CdO(100) deposited on InI(111), fit 2 by r²SCAN+rVV10 with HSE06 band edges => valence band offset E<sub>v</sub>(CdO) − E<sub>v</sub>(InI) -1.50 eV, conduction band offset E<sub>c</sub>(CdO) − E<sub>c</sub>(InI) -2.04 eV
R-3c TeO3(0001) on C2/m As2Te3(100) by r²SCAN+rVV10 with HSE06 band edges => valence band offset E<sub>v</sub>(TeO<sub>3</sub>) − E<sub>v</sub>(As<sub>2</sub>Te<sub>3</sub>) -3.22 eV, conduction band offset E<sub>c</sub>(TeO<sub>3</sub>) − E<sub>c</sub>(As<sub>2</sub>Te<sub>3</sub>) -0.741 eV
BaSnO<sub>3</sub>(100) deposited on SnO(001) by r²SCAN+rVV10 with HSE06 band edges => valence band offset E<sub>v</sub>(BaSnO<sub>3</sub>) − E<sub>v</sub>(SnO) -2.65 eV, conduction band offset E<sub>c</sub>(BaSnO<sub>3</sub>) − E<sub>c</sub>(SnO) -0.312 eV
TaON(111) deposited on Ag<sub>2</sub>ZnSnS<sub>4</sub>(110) by r²SCAN+rVV10 with HSE06 band edges => valence band offset E<sub>v</sub>(TaON) − E<sub>v</sub>(Ag<sub>2</sub>ZnSnS<sub>4</sub>) -0.939 eV, conduction band offset E<sub>c</sub>(TaON) − E<sub>c</sub>(Ag<sub>2</sub>ZnSnS<sub>4</sub>) 0.813 eV
BaSrTi<sub>2</sub>O<sub>6</sub>(110) [perovskite (100)] deposited on AlP(100), fit 2 by r²SCAN+rVV10 with HSE06 band edges => valence band offset E<sub>v</sub>(BaSrTi<sub>2</sub>O<sub>6</sub>) − E<sub>v</sub>(AlP) -1.79 eV, conduction band offset E<sub>c</sub>(BaSrTi<sub>2</sub>O<sub>6</sub>) − E<sub>c</sub>(AlP) -0.747 eV
SrTa<sub>4</sub>O<sub>11</sub>(10-12) deposited on Rh<sub>2</sub>S<sub>3</sub>(001), fit 2 by r²SCAN+rVV10 with HSE06 band edges => valence band offset E<sub>v</sub>(SrTa<sub>4</sub>O<sub>11</sub>) − E<sub>v</sub>(Rh<sub>2</sub>S<sub>3</sub>) -3.16 eV, conduction band offset E<sub>c</sub>(SrTa<sub>4</sub>O<sub>11</sub>) − E<sub>c</sub>(Rh<sub>2</sub>S<sub>3</sub>) 0.604 eV
R-3m CdCN2(01-12) on F-43m BP(110) by r²SCAN+rVV10 with HSE06 band edges => valence band offset E<sub>v</sub>(CdCN<sub>2</sub>) − E<sub>v</sub>(BP) -1.19 eV, conduction band offset E<sub>c</sub>(CdCN<sub>2</sub>) − E<sub>c</sub>(BP) 0.460 eV
Cmcm Ca3VN3(010) on P63/mmc MgMoN2(0001) by r²SCAN+rVV10 with HSE06 band edges => valence band offset E<sub>v</sub>(Ca<sub>3</sub>VN<sub>3</sub>) − E<sub>v</sub>(MgMoN<sub>2</sub>) -1.49 eV, conduction band offset E<sub>c</sub>(Ca<sub>3</sub>VN<sub>3</sub>) − E<sub>c</sub>(MgMoN<sub>2</sub>) -0.863 eV